Computed values

fragmentation pathway [SnF$_3$Br]⁺ → SnF$_3$ + [Br]⁺ (gas phase)
functional: ωB97M-V//ωB97X-D3(BJ)
remark: not checked against measurements
dissociation energy at 0 K: 3.11 eV

amorphous Al2O3 with 7.2 OH per nm², reaction O-[C4H12NSi]* + WCl5 → O-WCl4* + [C4H12NSi]Cl at a full inhibitor layer of bis(dimethylamino)dimethylsilane (bound by SiMe2(NMe2)2 + H* → SiC4H12N* + C2H7N; 1.8 per nm²), 1.11 nm² cell
functional: optB88-vdW//r2SCAN+rVV10
remark: not checked against measurements; from a constrained structure, not a true saddle; one patch of a glass that a learned potential made; the slab has a lower form; the true top may be higher
ΔE‡ relative to the separated reactants: -0.63 eV
activation barrier relative to the adsorbed state: 0.43 eV

Heusler InAu$_2$Y (Fm$\bar{3}$m), DFT-r2SCAN optimised crystal structure
functional: HSE06 + Boltzmann transport with a constant mean free path
remark: the same calculation in r2SCAN missed its lab check; the mean Hall coefficient's sign depends on the scattering that is assumed
1/(e·abs(mean R$_H$)) at 295 K: 4.56 ×10²² cm⁻³
Hall mobility at 295 K divided by the mean free path in nm: 1.11 cm² V⁻¹ s⁻¹

TiN (Fm$\bar{3}$m), isolated [111] nanowire with a diameter of 0.63 nm, made, wire stoichiometry Ti$_{12}$N$_{12}$, 24 atoms in the 1D unit cell
functional: PBEsol on rescaled r2SCAN geometries
remark: not checked against measurements
formation energy per atom relative to the parent bulk crystal at 0 K: 1.198 eV atom⁻¹
effective surface energy γ$_{eff}$ at 0 K (excess energy per nominal area): 3.22 J m-2

Sr$_2$LiGe$_3$ (Pnnm), r2SCAN cell and atomic positions, with b > a > c
functional: HSE06
ballistic conductance per unit area across the (111) plane: 0.236 ×10¹⁵ S/m²

clean bixbyite Sc$_2$O$_3$(111), reaction Sc(acac)* + Hacac(g) → Sc(acac)2* + H* (on O) at a top Sc atom (originally bonded to 5 O), A = 1.67 nm² per surface cell
functional: r2SCAN+rVV10
remark: not checked against measurements; a state may be metastable
reaction energy of the ligand uptake step: -1.77 eV

Si(110) surface with each topmost Si atom capped by one hydrogen atom, reaction Si-H* + SnCl4 → Si-Cl* + SnHCl3, 1.25 nm² supercell, gas pressure 10 Pa
functional: transition-state theory on HSE06-D3(BJ)//r2SCAN+rVV10
remark: r2SCAN+rVV10 missed its lab check on sticking probabilities
Arrhenius E$_a$ of the reaction from the adsorbed state at 250 °C: 1.35 eV
log10(k/s⁻¹) from the adsorbed state at 250 °C: -0.8
decadic logarithm of the reverse reaction rate constant, k in s⁻¹, at 250 °C: -2.8
log10 of the probability of reaction per gas-surface collision at 250 °C: -13.2

substitutional defect As_S in an unsupported 1T-PtS$_2$ sheet one monolayer thick
functional: HSE06
remark: a hybrid suits the metal reservoir poorly; not checked against measurements
neutral formation energy referenced to solid As and α-S: 1.28 eV

the gas-phase dissociative electron attachment e⁻ + GaH2(OH2) → GaH2⁻ + H2O
functional: ωB97M-V//ωB97X-D3(BJ)
remark: not checked against measurements
0 K thermochemical threshold energy: -0.81 eV

amorphous InGaZnO$_4$, Zn atom (bonded to 5 O; to 6 O without the defect; 2.29 Å from the defect) at interstitial H (charge -1; as a hydroxyl; nearest metals Zn at 2.3 Å, Ga at 2.4 Å, Zn at 2.6 Å, Ga at 2.7 Å and Zn at 2.7 Å)
functional: HSE06 on r2SCAN geometries
remark: such values missed their lab check; a learned potential made the glass; the structure isn't a minimum in HSE06; it may ionize in a larger cell; metals trap two of the electrons, and in HSE06 such forms are almost never as stable as charge +1; includes a lasting rearrangement of the glass; the sign means little, as η is near 1
electric quadrupole interaction constant C_Q(⁶⁷Zn): -23.1 MHz

O atom transfer from adsorbed OSiO to the Si-terminated TaSi$_2$(10$\bar{1}$2) surface, leaving SiO*
functional: RPBE//rev-vdW-DF2
energy barrier for the surface reaction from the adsorbed initial state: 0.48 eV

alpha-quartz SiO$_2$, hydrogen interstitial defect, global-minimum configuration found for each charge state
functional: HSE06
remark: not checked against measurements
P$_{min}$ (q = +1, E$_F$ at VBM), lowest principal value of the elastic dipole tensor P$_{ij}$ (P > 0 for expansion): -1.3 eV
intermediate principal value of the force dipole tensor (elastic dipole, positive for dilation of the crystal) in the +1 charge state, E$_F$ at the valence band top: 0.2 eV
highest elastic dipole principal value for the defect with charge +1, Fermi level at the top of the valence band (expansion positive): 0.4 eV

gas-phase bond fission of WCl$_3$Br$_2$ yielding WCl$_2$Br$_2$ + Cl
functional: PBE0-D3(BJ)//ωB97X-D3(BJ)
remark: not checked against measurements
0 K bond dissociation energy: 2.74 eV

bare AlN(10-10), surface Al atom (bonded to 3 N, and to Cl of the adsorbate; 0.1 Å below the adsorbate-free surface's top heavy atom; one of 2 alike) beside intact adsorbed SiH2Cl2, coverage 1.08 per nm²
functional: PBEsol ΔSCF on r2SCAN+rVV10 geometries
remark: its lab check passed, but had no case like this; its calibration, in a metal, may not carry over; at best metastable, as a reacted form is lower
Al 2p3/2 XPS binding energy referred to the vacuum level of the surface before adsorption and calibrated to a single measured peak: 78.17 eV

4-cation-layer unsupported (101) slab of anatase TiO$_2$ (space group I41/amd), 2×1 slab, coverage of 2 HCl per 39 Å² on each face
functional: r2SCAN on r2SCAN+rVV10 geometries
remark: not checked against measurements; these methods wrongly put other TiO2 phases below rutile
total energy minus the energies of bulk rutile (P42/mnm) and isolated HCl at 0 K: -126.3 meV per cation
E$_{bulk}$(parent crystal) − E$_{bulk}$(rutile, P42/mnm): -42.5 meV per cation

gaseous RhH(PF3)3, name: hydridotris(trifluorophosphine)rhodium
functional: ωB97X-D3(BJ)
Rh–H distance: 1.617 angstrom
minimum center–ligand bond length r(Rh–P): 2.193 angstrom
longest center-to-ligand Rh–P distance: 2.198 angstrom
θ$_{min}$(H–Rh–P): 78 °
∠(H–Rh–P)_max: 178 °
smallest phosphorus–rhodium–phosphorus angle: 100 °

one Fe atom on free-standing monolayer h-BN with a single B vacancy
functional: r2SCAN+rVV10
remark: not checked against measurements; leaving the opening costs more
permeation barrier across the sheet, referenced to the landing site: 1.01 eV

cyclo[CH(CH2CH3)CH2CH2CH2CH2] adsorbed on Ir(111)
functional: rev-vdW-DF2
remark: this method missed its lab check on binding energies
harmonic Gibbs free energy of adsorption at 10 Pa and 200 °C: 0.35 eV
harmonic Gibbs free energy of adsorption at 10 Pa and 300 °C: 0.62 eV
harmonic Gibbs free energy of adsorption at 10 Pa and 400 °C: 0.88 eV

gas-phase reaction Mo(OEt)6 → MoH(OEt)5 + MeCHO
functional: transition-state theory on r2SCAN-D4//PBE0-D3(BJ)
remark: not checked against measurements
log10[k∞(200 °C)/s⁻¹]: -7.5
log10[k∞(300 °C)/s⁻¹]: -3.8
log10[k∞(400 °C)/s⁻¹]: -1.2

appearance of I⁺ from gaseous SnF$_3$I under electron impact (co-products: SnF$_3$ + 2 e⁻)
functional: PBE0-D3(BJ)//ωB97X-D3(BJ)
remark: not checked against measurements
0 K thermochemical threshold energy: 12.83 eV

amorphous In-Ga mixed oxide with a molar In-to-Ga ratio of 3:1, mean spectrum of 8 random O atoms, sample 4, generated by quenching, no defect introduced, smeared by 1 eV, energy axis anchored to the peak position measured for ZnO
functional: r2SCAN with half a core hole
remark: such values missed their lab check; a learned potential made the glass
photon energy at which the O K-edge absorption cross section first reaches 0.25 Mb: 531.69 eV
O K-edge XAS centroid (528–548 eV): 538.71 eV
1st peak energy in O K-XANES (of 2 peaks): 534.0 eV
O K-edge XAS peak position (peak 2 of 2): 538.1 eV

the reaction HCOOH* → HCOO* + H* on Rh(111) precovered with 6.0 Cl per nm², 1.01 nm² cell
functional: r2SCAN+rVV10//rev-vdW-DF2
remark: the same calculation in rev-vdW-DF2 missed its lab check on clean surfaces' barriers; any barrier to entering the layer is left out; the slab's lower magnetic state isn't used
E$_{TS}$ relative to the gas-phase reactant: -0.33 eV

the gas-phase addition Ta((CH3)3CN)(N(CH3)2)3 + HI → Ta((CH3)3CNH)(N(CH3)2)3I
functional: ωB97X-D3(BJ)
Hirshfeld atomic charge q(Ta) in the product: 0.68 e

diamond-cubic Ge, rhodium at a substitutional site, defect charge -1, concentration 1e20 cm⁻³, carrier-phonon scattering not included
functional: HSE06 (partly with r2SCAN force constants) + T-matrix and Boltzmann transport
remark: the same calculation in r2SCAN missed its lab check on dopants that give free carriers; rough, as its electronic state depends on the k-points; rough, as an atom is too loosely held to be harmonic; the force constants are rough
lattice thermal conductivity at 300 K with defect scattering from the mass difference only: 62.4 W/(m·K)
lattice thermal conductivity at 300 K with defect scattering from force-constant changes only: 21.9 W/(m·K)

Ti$_5$Si$_3$ (P6$_3$/mcm), vacancy-assisted tungsten migration, substitutional on the Ti site, paired with V_Ti
functional: r2SCAN
remark: not checked against measurements; activation energies built on it missed their lab check
E$_m$ along [001]: 3.20 eV
upper bound on the migration barrier for three-dimensional diffusion: 4.58 eV
highest transition-state energy among the impurity hops, referenced to the ground-state impurity–vacancy complex: 3.15 eV

amorphous In-Ga-Zn-O (In:Ga:Zn = 1:1:4), O atom (neighbours Ga at 1.89 Å (which has 5 O), Zn at 2.04 Å (4 O), Ga at 2.08 Å (5 O), In at 2.25 Å (5 O); H at 2.21 Å; 2.21 Å from the defect) at interstitial H (charge 0; as H on metal; nearest metals Zn at 1.8 Å, Zn at 2.1 Å, Ga at 2.4 Å, Zn at 2.4 Å and Zn at 2.9 Å)
functional: LAK on r2SCAN geometries
remark: a learned potential made the glass; this form is never the stable one in HSE06
spin-up minus spin-down s-electron count in the atomic PAW sphere: 0.004 electrons
n$_p$↑ − n$_p$↓ within the atomic PAW sphere: 0.100 electrons

gas-phase DEA reaction RhCl(OH) + e⁻ → Rh(OH) + Cl⁻
functional: PBE0-D3(BJ)//ωB97X-D3(BJ)
remark: not checked against measurements
0 K thermochemical threshold energy: 0.06 eV

dissociation of adsorbed SiF$_4$ into adsorbed SiF$_3$ and F on the Ni/Si-terminated NiSi(111) surface
functional: r2SCAN+rVV10//rev-vdW-DF2
remark: not checked against measurements
reaction energy for separately adsorbed reactants and products: -1.19 eV

an isolated pair of neutral B and Cr atoms, lowest electronic state found, classical scattering by the repulsive part of the potential, B striking Cr at rest, by laboratory energy
functional: scalar-relativistic r2SCAN
remark: not checked against measurements
nuclear stopping cross-section ε$_n$ at an incident energy of 121 eV: 61.2 eV Å²
nuclear stopping cross-section ε$_n$ at an incident energy of 362 eV: 103 eV Å²
nuclear stopping cross-section ε$_n$ at an incident energy of 1208 eV: 147 eV Å²
nuclear stopping cross-section ε$_n$ at an incident energy of 3624 eV: 174 eV Å²

the gas-phase dissociative ionization e⁻ + RuBr2 → RuBr + Br⁺ + 2 e⁻
functional: PBE0-D3(BJ)//ωB97X-D3(BJ)
remark: not checked against measurements; includes a large, rough spin-orbit shift
0 K thermochemical threshold energy: 15.13 eV

D022 Al3Hf(112) with one adsorbed F atom per cell, 116 Å² surface cell
functional: r2SCAN
remark: not checked against measurements
k∥-conserving fraction of electron reflection: 0.67
interband reflection probability of electrons: 0.23

TiO$_2$ in the rutile structure with Al on 2 of the Ti sites and 1 O site left vacant in 16 formula units, lowest-energy config. found, fully strained (101) epi film on IrO$_2$, SG P1, ideal rutile a, b, c axes
functional: PBEsol
remark: not checked against measurements; the rutile cell can't hold a distortion that may lower it; functionals give different space groups; for one orientation of the dopants; the cell is polar, so this may be a frozen ferroelectric's response; undoped rutile TiO2 comes out much too soft; includes local shifts around the defects
ionic polarization calculated from formal charges: 8.9 μC/cm²